Computed values

metal-insulator-metal stack (amorphous HfO2, TiN(001) electrodes, O excess of 5.2 atoms/nm²), added Al atom (bonded to 3 O at 1.74 to 1.90 Å, 1 N at 2.25 Å and 1 Ti at 3.22 Å; 0.7 Å outside the electrode's outer plane) at Al on N's site (0.7 Å outside the electrode's outer plane) in a stack by PBEsol ΔSCF on r²SCAN geometries (remark: atoms' shifts narrowly missed their lab check; one small model of the interface; the stack has a lower, rebuilt form; includes a wider rearrangement of the stack; atoms move off their sites; the oxide's binding energies are probably too high) => core-level Al 2p binding energy (from the Fermi level, calibrated to one measured line) 73.93 eV
amorphous Al2O3 between Mo(110) electrodes with 6.2 more O per nm², Al atom (bonded to 6 O at 1.88 to 2.02 Å; 3.0 Å into the amorphous Al2O3 from the electrode's outer plane) in a stack by LAK ΔSCF on r²SCAN geometries (remark: atoms' shifts narrowly missed their lab check; one small model of the interface; the stack has a lower, rebuilt form; the oxide's binding energies are probably too high) => core-level Al 2p binding energy (from the Fermi level, calibrated to one measured line) 75.35 eV
Al2O3 (amorphous) contacted on both sides by TiN(001), Al atom (bonded to 6 O at 1.84 to 2.18 Å; 4.1 Å into the amorphous Al2O3 from the electrode's outer plane) in a stack by PBEsol ΔSCF on r²SCAN geometries (remark: atoms' shifts narrowly missed their lab check; one small model of the interface; the stack has a lower, rebuilt form; the oxide's binding energies are probably too high) => core-level Al 2p binding energy (from the Fermi level, calibrated to one measured line) 76.25 eV
metal-insulator-metal stack (amorphous Al2O3, TaN(001) electrodes, O excess of 4.8 atoms/nm²), Al atom (bonded to 5 O at 1.78 to 1.95 Å; 3.3 Å into the amorphous Al2O3 from the electrode's outer plane) in a stack by LAK ΔSCF on r²SCAN geometries (remark: atoms' shifts narrowly missed their lab check; one small model of the interface; the stack has a lower, rebuilt form; the oxide's binding energies are probably too high) => core-level Al 2p binding energy (from the Fermi level, calibrated to one measured line) 75.28 eV
HfO2 (amorphous) contacted on both sides by Ti3AlC(001), Al atom (bonded to 2 O at 1.82 to 1.84 Å and 4 Ti at 2.77 to 2.87 Å; in the electrode's outer plane) in a stack by r²SCAN ΔSCF (remark: atoms' shifts narrowly missed their lab check; one small model of the interface; the stack's own moments are left out) => core-level Al 2p binding energy (from the Fermi level, calibrated to one measured line) 72.86 eV